Relaxed structures from a DFT study of Rh(CH2CHCH2)(CO)2 adsorbed on Si-terminated MnP-type RhSi(011) (axes b < a < c) precovered with 20.2 Rh per nm²

They can include metastable forms and reference structures, such as a clean host or a free molecule. Learned potentials proposed many of the starting structures, and made any amorphous part.

A slab (C5H5O2Rh81Si48), relaxed in rev-vdW-DF2 with the first 48 atoms held:
141
Lattice="13.2151 0 0 -5.5688 11.9845 0 0 0 27.5" pbc="T T F"
Si 12.645 1.027 6
Si 5.431 1.414 6
Si 7.949 4.023 6
Si 0.735 4.41 6
Si 3.253 7.019 6
Si 9.255 7.406 6
Si -1.443 10.016 6
Si 4.559 10.403 6
Rh 10.353 0.718 6.726
Rh 1.421 2.201 6.726
Rh 5.657 3.714 6.726
Rh 9.94 5.197 6.726
Rh 0.961 6.71 6.726
Rh 5.244 8.194 6.726
Rh -3.735 9.707 6.726
Rh 0.548 11.19 6.726
Rh 3.475 0.243 6.992
Rh 7.711 1.756 6.992
Rh -1.221 3.239 6.992
Rh 3.015 4.752 6.992
Rh 7.298 6.235 6.992
Rh -1.681 7.748 6.992
Rh 2.602 9.231 6.992
Rh 6.838 10.744 6.992
Si 3.701 2.543 7.718
Si 9.702 2.93 7.718
Si -0.995 5.539 7.718
Si 5.006 5.926 7.718
Si 7.524 8.535 7.718
Si 0.31 8.922 7.718
Si 2.828 11.531 7.718
Si -4.386 11.918 7.718
Si 0.161 2.173 8.795
Si 6.162 2.559 8.795
Si 8.68 5.169 8.795
Si 1.466 5.556 8.795
Si 3.984 8.165 8.795
Si -3.23 8.552 8.795
Si -0.712 11.161 8.795
Si 5.289 11.548 8.795
Rh 6.848 0.35 9.521
Rh 11.084 1.863 9.521
Rh 2.152 3.346 9.521
Rh 6.388 4.859 9.521
Rh -2.544 6.343 9.521
Rh 1.692 7.856 9.521
Rh 5.975 9.339 9.521
Rh -3.004 10.852 9.521
Rh 3.726 5.895 9.726
Rh 8.067 7.417 9.731
Rh 4.224 1.405 9.775
Rh 8.443 2.938 9.782
Rh -0.471 4.41 9.79
Rh -0.944 8.921 9.79
Rh 3.358 10.394 9.781
Rh 7.578 11.916 9.762
Si 5.799 7.064 10.407
Si 9.101 0.73 10.549
Si 1.954 1.075 10.54
Si 4.414 3.723 10.544
Si 10.477 4.066 10.537
Si 8.235 9.725 10.548
Si 1.104 10.046 10.545
Si -0.303 6.727 10.565
Si 9.453 6.388 11.54
Si 5.58 0.344 11.562
Si 11.612 0.729 11.568
Si 0.878 3.338 11.594
Si 2.182 6.673 11.556
Si 4.745 9.296 11.556
Si -2.487 9.735 11.591
Si 6.842 3.744 11.683
Rh 7.165 6.086 12.104
Rh 3.32 0.072 12.285
Rh 7.597 1.509 12.276
Rh -1.399 3.072 12.303
Rh 2.874 4.457 12.259
Rh 4.441 7.004 12.252
Rh -1.771 7.54 12.346
Rh 2.448 9.015 12.319
Rh 6.752 10.538 12.263
Rh 9.099 4.038 12.432
Rh 0.642 1.037 12.495
Rh 4.937 2.551 12.51
Rh 0.225 5.536 12.526
Rh 8.783 8.557 12.502
Rh -0.233 9.989 12.462
Rh 4.082 11.465 12.475
Si 9.578 1.986 13.6
Si -1.893 5.113 13.633
Si 2.047 11.059 13.646
Si 2.802 2.009 13.707
Si 0.301 7.917 13.732
Si 6.897 7.659 13.847
Si -4.547 10.92 13.75
Rh 5.614 0.251 13.946
Rh 9.383 6.326 13.937
Rh 5.027 9.06 13.873
Rh 11.536 0.778 13.959
Rh 0.863 3.292 14.033
Rh 6.388 4.339 14.043
Rh 2.276 6.691 13.974
Rh -2.518 9.817 14.023
Si 3.942 4.44 14.365
Rh 4.958 6.557 14.726
Rh 7.288 2.008 14.914
Rh 3.321 0.209 15.125
Rh 11.493 3.22 15.054
Rh 8.809 3.95 15.147
Rh -1.631 7.601 15.104
Rh 2.607 9.128 15.06
Rh 0.591 0.84 15.226
Rh -0.041 9.777 15.162
Rh 6.844 10.594 15.227
Rh 4.244 11.073 15.206
Rh 4.747 2.407 15.294
Rh -0.202 5.332 15.337
Rh 8.563 8.399 15.321
Rh 7.42 6.093 15.722
Rh 9.604 1.515 15.874
Rh 1.83 11.617 15.894
Rh 2.301 4.992 16.023
Rh 2.3 2.477 16.11
Rh 10.534 5.492 16.122
Rh 0.943 7.447 16.229
Rh -3.928 10.646 16.191
Rh 6.07 8.363 16.336
Rh 4.969 4.789 16.561
Rh 3.58 7.308 16.889
C 3.401 5.317 17.74
C 5.107 7.98 18.023
H 0.684 9.355 18.067
C 0.089 7.28 18.2
H -0.976 7.525 18.207
C 1.042 8.327 18.213
H 0.353 6.302 18.612
C 2.434 8.165 18.589
H 2.945 9.107 18.806
O 3.135 5.007 18.864
O 5.394 8.112 19.158
H 2.632 7.382 19.328

A slab (C5H5O2Rh81Si48), relaxed in rev-vdW-DF2 with the first 48 atoms held:
141
Lattice="13.2151 0 0 -5.5688 11.9845 0 0 0 27.5" pbc="T T F"
Si 12.645 1.027 6
Si 5.431 1.414 6
Si 7.949 4.023 6
Si 0.735 4.41 6
Si 3.253 7.019 6
Si 9.255 7.406 6
Si -1.443 10.016 6
Si 4.559 10.403 6
Rh 10.353 0.718 6.726
Rh 1.421 2.201 6.726
Rh 5.657 3.714 6.726
Rh 9.94 5.197 6.726
Rh 0.961 6.71 6.726
Rh 5.244 8.194 6.726
Rh -3.735 9.707 6.726
Rh 0.548 11.19 6.726
Rh 3.475 0.243 6.992
Rh 7.711 1.756 6.992
Rh -1.221 3.239 6.992
Rh 3.015 4.752 6.992
Rh 7.298 6.235 6.992
Rh -1.681 7.748 6.992
Rh 2.602 9.231 6.992
Rh 6.838 10.744 6.992
Si 3.701 2.543 7.718
Si 9.702 2.93 7.718
Si -0.995 5.539 7.718
Si 5.006 5.926 7.718
Si 7.524 8.535 7.718
Si 0.31 8.922 7.718
Si 2.828 11.531 7.718
Si -4.386 11.918 7.718
Si 0.161 2.173 8.795
Si 6.162 2.559 8.795
Si 8.68 5.169 8.795
Si 1.466 5.556 8.795
Si 3.984 8.165 8.795
Si -3.23 8.552 8.795
Si -0.712 11.161 8.795
Si 5.289 11.548 8.795
Rh 6.848 0.35 9.521
Rh 11.084 1.863 9.521
Rh 2.152 3.346 9.521
Rh 6.388 4.859 9.521
Rh -2.544 6.343 9.521
Rh 1.692 7.856 9.521
Rh 5.975 9.339 9.521
Rh -3.004 10.852 9.521
Rh 4.228 1.407 9.762
Rh 8.449 2.927 9.767
Rh -0.473 4.406 9.768
Rh 3.755 5.937 9.77
Rh 8.045 7.395 9.764
Rh -0.942 8.914 9.757
Rh 3.355 10.398 9.78
Rh 7.577 11.917 9.768
Si 9.089 0.74 10.549
Si 1.973 1.075 10.518
Si 4.4 3.739 10.533
Si 10.486 4.062 10.549
Si 5.797 7.06 10.547
Si 1.099 10.051 10.539
Si -0.288 6.721 10.552
Si 8.227 9.704 10.562
Si 5.606 0.355 11.562
Si 11.578 0.733 11.577
Si 0.906 3.388 11.553
Si 6.901 3.733 11.558
Si 9.421 6.342 11.565
Si 2.206 6.751 11.591
Si 4.733 9.343 11.572
Si -2.493 9.698 11.571
Rh 3.297 0.045 12.269
Rh 7.607 1.552 12.294
Rh -1.377 3.057 12.286
Rh 2.936 4.57 12.266
Rh 7.141 6.061 12.3
Rh -1.783 7.527 12.265
Rh 2.434 9.078 12.331
Rh 6.746 10.545 12.273
Rh 0.618 1.07 12.403
Rh 4.91 2.509 12.446
Rh -0.261 10.042 12.431
Rh 9.147 4.013 12.466
Rh 0.227 5.536 12.518
Rh 4.46 7.067 12.457
Rh 8.753 8.491 12.541
Rh 4.046 11.494 12.471
Si -4.4 11.027 13.566
Si 9.581 1.998 13.749
Si 4.889 5.02 13.698
Si 0.256 8.064 13.716
Si 2.948 1.95 13.775
Si 6.778 7.999 13.812
Si 2.047 11.033 13.838
Rh 5.682 0.285 13.925
Rh 1.103 3.299 13.908
Rh 6.78 3.735 13.939
Si -1.748 4.833 13.879
Rh 9.592 6.208 13.912
Rh 11.52 0.721 13.986
Rh 2.138 6.78 13.996
Rh 4.867 9.291 13.961
Rh -2.548 9.736 13.969
Rh -1.591 7.391 15.022
Rh 7.064 10.48 15.043
Rh 7.69 1.536 15.134
Rh 7.311 6.099 15.149
Rh 3.353 0.103 15.209
Rh 0.635 0.816 15.151
Rh 4.794 2.329 15.242
Rh 8.994 3.83 15.239
Rh 3.056 4.625 15.15
Rh 4.447 6.847 15.207
Rh 2.559 9.155 15.19
Rh -0.231 9.948 15.211
Rh 3.943 11.393 15.226
Rh -1.036 3.016 15.29
Rh 0.186 5.336 15.275
Rh 8.913 8.245 15.486
Rh 10.194 1.706 16.12
Rh 5.501 4.608 16.11
Rh 6.313 8.311 16.137
Rh 2.323 2.405 16.154
Rh -2.25 5.091 16.241
Rh 0.716 7.714 16.256
Rh 1.627 11.361 16.395
Rh -3.99 10.734 16.451
C -3.28 7.46 16.971
Rh -2.047 9.049 17.003
C -0.005 9.4 17.173
O 9.878 6.446 17.646
O 0.647 10.177 17.909
C -3.87 11.046 18.467
H 1.588 0.142 18.628
C -2.538 10.502 18.703
H -1.702 11.208 18.685
H -4.705 10.459 18.88
C -2.294 9.184 19.146
H -3.136 8.56 19.454
H -1.339 8.947 19.617

A slab (C5H5O2Rh81Si48), relaxed in rev-vdW-DF2 with the first 48 atoms held:
141
Lattice="13.2151 0 0 -5.5688 11.9845 0 0 0 27.5" pbc="T T F"
Si 12.645 1.027 6
Si 5.431 1.414 6
Si 7.949 4.023 6
Si 0.735 4.41 6
Si 3.253 7.019 6
Si 9.255 7.406 6
Si -1.443 10.016 6
Si 4.559 10.403 6
Rh 10.353 0.718 6.726
Rh 1.421 2.201 6.726
Rh 5.657 3.714 6.726
Rh 9.94 5.197 6.726
Rh 0.961 6.71 6.726
Rh 5.244 8.194 6.726
Rh -3.735 9.707 6.726
Rh 0.548 11.19 6.726
Rh 3.475 0.243 6.992
Rh 7.711 1.756 6.992
Rh -1.221 3.239 6.992
Rh 3.015 4.752 6.992
Rh 7.298 6.235 6.992
Rh -1.681 7.748 6.992
Rh 2.602 9.231 6.992
Rh 6.838 10.744 6.992
Si 3.701 2.543 7.718
Si 9.702 2.93 7.718
Si -0.995 5.539 7.718
Si 5.006 5.926 7.718
Si 7.524 8.535 7.718
Si 0.31 8.922 7.718
Si 2.828 11.531 7.718
Si -4.386 11.918 7.718
Si 0.161 2.173 8.795
Si 6.162 2.559 8.795
Si 8.68 5.169 8.795
Si 1.466 5.556 8.795
Si 3.984 8.165 8.795
Si -3.23 8.552 8.795
Si -0.712 11.161 8.795
Si 5.289 11.548 8.795
Rh 6.848 0.35 9.521
Rh 11.084 1.863 9.521
Rh 2.152 3.346 9.521
Rh 6.388 4.859 9.521
Rh -2.544 6.343 9.521
Rh 1.692 7.856 9.521
Rh 5.975 9.339 9.521
Rh -3.004 10.852 9.521
Rh 8.447 2.927 9.741
Rh -0.458 4.414 9.727
Rh 3.344 10.389 9.75
Rh 4.237 1.416 9.794
Rh 3.748 5.912 9.784
Rh 8.062 7.404 9.775
Rh -0.943 8.916 9.771
Rh 7.568 11.935 9.778
Si 9.124 0.714 10.512
Si 1.957 1.071 10.538
Si 10.478 4.083 10.454
Si 5.793 7.05 10.54
Si 8.226 9.734 10.508
Si 1.08 10.072 10.511
Si 4.405 3.725 10.569
Si -0.297 6.716 10.555
Si 4.672 9.315 11.522
Si 5.657 0.363 11.595
Si 0.917 3.378 11.562
Si 6.922 3.743 11.565
Si 9.45 6.299 11.609
Si 2.176 6.676 11.59
Si -2.451 9.727 11.566
Si 11.483 0.742 11.731
Rh -1.365 3.103 12.116
Rh 7.675 1.577 12.185
Rh 2.396 8.989 12.202
Rh 6.699 10.479 12.232
Rh 3.305 0.089 12.297
Rh 2.919 4.496 12.34
Rh 7.144 6.045 12.274
Rh -1.765 7.551 12.297
Rh 0.55 1.06 12.426
Rh 9.197 4.039 12.41
Rh 8.775 8.493 12.42
Rh 4.958 2.49 12.51
Rh 0.215 5.521 12.514
Rh 4.434 6.95 12.461
Rh -0.203 10.065 12.467
Rh 4.001 11.492 12.494
Si -4.467 10.997 13.507
Si 2.818 2.086 13.603
Si 6.689 8.135 13.584
Si -1.866 4.767 13.781
Si 4.942 4.971 13.759
Si 0.151 7.971 13.75
Rh 6.104 0.246 13.943
Rh 10.625 1.573 13.903
Rh 4.65 9.182 13.903
Rh 0.824 3.31 13.991
Rh 6.883 3.767 13.976
Rh 9.561 6.304 14.015
Rh 2.112 6.75 14.028
Rh -2.53 9.758 13.95
Si 2.022 10.33 14.134
Si 8.337 1.172 14.437
Rh 6.645 10.722 14.899
Rh 3.742 0.042 14.998
Rh -0.186 1.054 15.043
Rh 9.357 3.718 15.021
Rh 3.087 4.367 15.082
Rh 7.105 6.317 15.084
Rh 8.513 8.646 15.078
Rh 4.821 2.291 15.22
Rh -0.079 5.445 15.237
Rh -1.699 7.649 15.184
Rh 4.393 6.721 15.288
Rh -0.162 9.896 15.258
Rh 4.119 11.305 15.29
Rh -1.352 3.214 15.588
Rh 2.166 1.878 15.813
Rh 2.882 8.981 15.821
Rh -4.112 11.199 15.766
Rh 5.995 8.541 16.044
Rh 0.78 7.638 16.139
Rh 7.301 2.293 16.169
Rh 1.728 11.591 16.209
Rh 5.596 4.433 16.339
Rh 9.854 1.624 16.449
Rh -2.48 5.478 16.422
C 7.369 6.515 17.013
Rh 8.187 4.765 17.144
O 7.034 7.461 17.715
C 4.778 3.723 18.199
C 9.854 5.202 18.204
H 4.968 2.65 18.305
H 3.726 4.013 18.257
C 5.768 4.647 18.61
H 5.451 5.682 18.777
C 7.13 4.332 18.99
H 7.34 3.273 19.189
O 10.225 5.337 19.314
H 7.578 5.008 19.725

A slab (C5H5O2Rh81Si48), relaxed in rev-vdW-DF2 with the first 48 atoms held:
141
Lattice="13.2151 0 0 -5.5688 11.9845 0 0 0 27.5" pbc="T T F"
Si 12.645 1.027 6
Si 5.431 1.414 6
Si 7.949 4.023 6
Si 0.735 4.41 6
Si 3.253 7.019 6
Si 9.255 7.406 6
Si -1.443 10.016 6
Si 4.559 10.403 6
Rh 10.353 0.718 6.726
Rh 1.421 2.201 6.726
Rh 5.657 3.714 6.726
Rh 9.94 5.197 6.726
Rh 0.961 6.71 6.726
Rh 5.244 8.194 6.726
Rh -3.735 9.707 6.726
Rh 0.548 11.19 6.726
Rh 3.475 0.243 6.992
Rh 7.711 1.756 6.992
Rh -1.221 3.239 6.992
Rh 3.015 4.752 6.992
Rh 7.298 6.235 6.992
Rh -1.681 7.748 6.992
Rh 2.602 9.231 6.992
Rh 6.838 10.744 6.992
Si 3.701 2.543 7.718
Si 9.702 2.93 7.718
Si -0.995 5.539 7.718
Si 5.006 5.926 7.718
Si 7.524 8.535 7.718
Si 0.31 8.922 7.718
Si 2.828 11.531 7.718
Si -4.386 11.918 7.718
Si 0.161 2.173 8.795
Si 6.162 2.559 8.795
Si 8.68 5.169 8.795
Si 1.466 5.556 8.795
Si 3.984 8.165 8.795
Si -3.23 8.552 8.795
Si -0.712 11.161 8.795
Si 5.289 11.548 8.795
Rh 6.848 0.35 9.521
Rh 11.084 1.863 9.521
Rh 2.152 3.346 9.521
Rh 6.388 4.859 9.521
Rh -2.544 6.343 9.521
Rh 1.692 7.856 9.521
Rh 5.975 9.339 9.521
Rh -3.004 10.852 9.521
Rh 4.229 1.404 9.763
Rh 8.453 2.921 9.759
Rh -0.479 4.401 9.76
Rh 3.758 5.926 9.762
Rh 8.072 7.4 9.781
Rh -0.936 8.921 9.789
Rh 3.35 10.384 9.751
Rh 7.579 11.91 9.772
Si 9.077 0.742 10.527
Si 1.953 1.076 10.536
Si 4.398 3.739 10.505
Si 5.814 7.051 10.541
Si 8.241 9.72 10.545
Si 10.468 4.072 10.562
Si -0.316 6.733 10.563
Si 1.086 10.064 10.556
Si 11.59 0.702 11.532
Si 6.957 3.728 11.521
Si 2.225 6.726 11.545
Si 5.628 0.356 11.595
Si 0.86 3.347 11.603
Si 9.5 6.309 11.638
Si 4.731 9.287 11.556
Si -2.455 9.718 11.569
Rh 2.884 4.489 12.25
Rh 3.331 0.08 12.259
Rh 7.662 1.532 12.33
Rh -1.399 3.031 12.262
Rh 7.192 6.073 12.285
Rh 2.456 9.06 12.278
Rh 6.748 10.479 12.269
Rh 4.905 2.507 12.406
Rh 0.264 5.506 12.447
Rh -1.709 7.564 12.385
Rh 8.804 8.479 12.449
Rh 4.036 11.432 12.387
Rh 0.631 1.063 12.491
Rh 9.185 4.006 12.533
Rh 4.495 6.988 12.46
Rh -0.217 10.072 12.524
Si 2.717 2.185 13.465
Si 6.751 8.108 13.668
Si 1.997 11.103 13.669
Rh 11.404 0.712 13.838
Rh 6.725 3.869 13.822
Si 4.689 4.933 13.815
Si -4.564 11.053 13.788
Si -1.644 4.903 13.882
Rh 2.17 6.839 13.875
Rh -2.599 9.844 13.935
Rh 5.629 0.393 14.03
Rh 9.646 6.199 14.042
Si 0.209 8.108 13.962
Rh 4.739 9.222 13.96
Si 9.265 1.808 14.118
Rh 0.784 3.334 14.102
Rh 3.061 0.349 14.973
Rh 4.465 2.533 15.13
Rh 11.435 2.843 15.131
Rh 7.197 6.197 15.058
Rh 2.288 9.23 15.102
Rh 6.722 10.643 15.129
Rh 3.923 11.393 15.139
Rh 0.252 5.78 15.202
Rh 4.38 6.819 15.223
Rh -1.758 7.737 15.248
Rh 8.655 8.328 15.202
Rh 0.351 0.939 15.328
Rh 8.881 3.893 15.275
Rh 2.855 4.661 15.297
Rh -0.366 10.062 15.298
Rh 6.942 2.169 15.673
Rh 5.511 4.593 16.138
Rh 6.18 8.378 16.076
Rh -4.057 10.647 16.116
Rh 1.569 11.66 16.078
Rh -2.134 5.199 16.285
Rh 2.236 2.367 16.423
Rh 9.225 1.542 16.529
Rh 0.549 8.045 16.548
Rh 0.01 3.659 17.006
C 11.246 3.224 17.091
C -0.26 5.654 17.143
O 10.508 2.615 17.886
O 0.053 6.532 17.976
C 2.421 2.471 18.454
H 3.473 2.733 18.632
C 1.447 3.517 18.745
H 2.162 1.465 18.817
H 1.827 4.536 18.86
C 0.109 3.248 19.111
H -0.201 2.213 19.283
H -0.468 4.004 19.647

A slab (C5H5O2Rh81Si48), relaxed in rev-vdW-DF2 with the first 48 atoms held:
141
Lattice="13.2151 0 0 -5.5688 11.9845 0 0 0 27.5" pbc="T T F"
Si 12.645 1.027 6
Si 5.431 1.414 6
Si 7.949 4.023 6
Si 0.735 4.41 6
Si 3.253 7.019 6
Si 9.255 7.406 6
Si -1.443 10.016 6
Si 4.559 10.403 6
Rh 10.353 0.718 6.726
Rh 1.421 2.201 6.726
Rh 5.657 3.714 6.726
Rh 9.94 5.197 6.726
Rh 0.961 6.71 6.726
Rh 5.244 8.194 6.726
Rh -3.735 9.707 6.726
Rh 0.548 11.19 6.726
Rh 3.475 0.243 6.992
Rh 7.711 1.756 6.992
Rh -1.221 3.239 6.992
Rh 3.015 4.752 6.992
Rh 7.298 6.235 6.992
Rh -1.681 7.748 6.992
Rh 2.602 9.231 6.992
Rh 6.838 10.744 6.992
Si 3.701 2.543 7.718
Si 9.702 2.93 7.718
Si -0.995 5.539 7.718
Si 5.006 5.926 7.718
Si 7.524 8.535 7.718
Si 0.31 8.922 7.718
Si 2.828 11.531 7.718
Si -4.386 11.918 7.718
Si 0.161 2.173 8.795
Si 6.162 2.559 8.795
Si 8.68 5.169 8.795
Si 1.466 5.556 8.795
Si 3.984 8.165 8.795
Si -3.23 8.552 8.795
Si -0.712 11.161 8.795
Si 5.289 11.548 8.795
Rh 6.848 0.35 9.521
Rh 11.084 1.863 9.521
Rh 2.152 3.346 9.521
Rh 6.388 4.859 9.521
Rh -2.544 6.343 9.521
Rh 1.692 7.856 9.521
Rh 5.975 9.339 9.521
Rh -3.004 10.852 9.521
Rh 8.038 7.383 9.733
Rh 7.579 11.927 9.746
Rh 4.232 1.409 9.772
Rh 8.45 2.92 9.778
Rh -0.459 4.408 9.78
Rh 3.751 5.923 9.773
Rh -0.951 8.942 9.776
Rh 3.347 10.398 9.779
Si 1.979 1.058 10.538
Si 4.402 3.73 10.545
Si 10.489 4.058 10.53
Si -0.297 6.744 10.511
Si 5.783 7.07 10.513
Si 8.238 9.715 10.502
Si 9.101 0.724 10.562
Si 1.082 10.06 10.553
Si 9.397 6.334 11.529
Si 5.599 0.345 11.562
Si 11.622 0.751 11.602
Si 0.931 3.329 11.589
Si 6.902 3.692 11.577
Si 2.228 6.735 11.573
Si 4.722 9.348 11.565
Si -2.58 9.771 11.663
Rh 6.696 10.516 12.125
Rh 7.118 6.005 12.211
Rh -1.799 7.523 12.245
Rh 3.305 0.106 12.329
Rh 7.647 1.532 12.328
Rh -1.381 3.061 12.289
Rh 2.94 4.536 12.303
Rh 2.428 9.079 12.297
Rh 0.265 5.529 12.425
Rh 4.469 7.059 12.449
Rh 8.703 8.47 12.426
Rh -0.324 10.033 12.438
Rh 0.636 1.066 12.455
Rh 4.958 2.499 12.47
Rh 9.153 4.005 12.458
Rh 4.12 11.534 12.531
Si -1.833 5.191 13.551
Si 0.254 8.007 13.57
Si 9.719 1.994 13.701
Si 2.934 2.137 13.729
Si 4.938 5.03 13.718
Si 2.077 11.01 13.735
Rh 5.71 0.284 13.938
Rh 9.387 6.267 13.919
Si 6.799 7.712 13.878
Rh 5.032 9.265 13.93
Rh 0.957 3.366 13.987
Rh 6.832 3.754 14.009
Rh 2.174 6.732 13.98
Rh -3.1 9.995 14.038
Rh 11.636 0.697 14.097
Rh 7.485 10.07 14.517
Si 1.12 0.128 14.584
Rh -1.848 7.758 14.976
Rh 7.875 1.418 15.085
Rh -1.526 3.373 15.061
Rh 3.095 4.595 15.125
Rh -0.089 5.593 15.119
Rh 2.736 9.056 15.062
Rh -0.757 10.005 15.118
Rh 4.828 2.376 15.207
Rh 4.593 6.867 15.224
Rh 3.408 0.2 15.274
Rh 9.087 3.764 15.261
Rh 4.002 11.294 15.399
Rh 7.31 6.097 15.477
Rh 8.867 8.158 15.63
Rh 0.622 7.989 15.885
Rh 1.367 11.052 16.003
Rh -0.045 1.528 16.144
Rh 2.279 2.365 16.073
Rh -2.556 5.593 16.093
Rh 5.469 4.574 16.211
Rh 10.397 1.597 16.344
Rh 6.292 8.516 16.313
Rh -4.147 10.747 16.486
Rh 6.339 11.176 16.668
C 4.414 10.688 17.217
C 11.839 1.089 17.697
O 3.877 10.298 18.195
C 6.798 8.638 18.325
H 7.674 7.994 18.488
C 7.023 10.066 18.542
C -4.853 10.611 18.465
H -4.033 9.873 18.627
H 5.876 8.239 18.777
O 11.957 1.347 18.856
H -4.7 11.57 18.972
H 6.299 10.597 19.167
